Simulation summary

PET-MAD, on structures that it relaxed and DFT didn't gives the (001) surface of Sr32O31 in P2/m (remark: on the first side of (001), next to Sr) an E_a(CH4(g) dissociative adsorption, MLIP//MLIP) of 0.93 eV, an activation energy for CH4* dissociation (ML potential energies and geometries) of 1.03 eV, a transition-state energy E_TS for dissociative adsorption of CH4 (ML force field for both relaxation and energies) of 0.93 eV and a MLIP energy of adjacent coadsorbed CH4 fragments (MLIP-relaxed structures) of -0.99 eV. PET-MAD, on structures that it relaxed and DFT didn't predicts that the (0001) surface of Co18Au20Ge3 in P-3 (remark: on the Au2Ge side of (0001), next to Au) has an E_a(CH4(g) dissociative adsorption, MLIP//MLIP) of 1.85 eV, an activation energy for CH4* dissociation (ML potential energies and geometries) of 1.97 eV, a transition-state energy E_TS for dissociative adsorption of CH4 (ML force field for both relaxation and energies) of 1.85 eV and a MLIP energy of adjacent coadsorbed CH4 fragments (MLIP-relaxed structures) of 1.61 eV.